Simulation summary

Calculations on a substrate-free HfO₂ film with a thickness of 6 cation layers, cut parallel to the (100) plane of the polar Pca21 crystal (In-doped in the second cation plane, 2 Hf replaced and 1 O removed per 1×2 cell of 51 Å², no adsorbates, polar axis c) with one-shot HSE06 on r2SCAN+rVV10 orbitals and geometries (remark: not checked against measurements; the k-mesh can miss a band edge) yield an E_vac − E_VBM at the surface closest to the dopants of 8.08 eV, an ionization energy (IE) on the side opposite the dopants of 8.44 eV, an E_EA at the dopant-side face of 3.65 eV, a surface electron affinity on the side of the slab furthest from the dopant atoms of 4.02 eV and a calculated bandgap energy (counting any surface states) of 4.43 eV.
Calculations on an antipolar Pbca ZrO₂ (001) slab in vacuum (6 cation layers) (Miller indices referred to the 10.1 × 5.3 × 5.1 Å cell, unpassivated, 1 Si_Zr per 53 Å² surface cell, dopants in the middle layers) with one-shot HSE06 on r2SCAN+rVV10 orbitals and geometries (remark: not checked against measurements; the k-mesh can miss a band edge) yield an E_vac − E_VBM at the surface with the higher E_vac of 7.68 eV, an ionization energy (IE) on the side with the lower vacuum energy of 7.43 eV, an electron affinity (E_vac − E_C), higher-E_vac face of 2.69 eV, an electron affinity of the surface with the lower vacuum level of 2.43 eV and a calculated bandgap energy (counting any surface states) of 4.99 eV.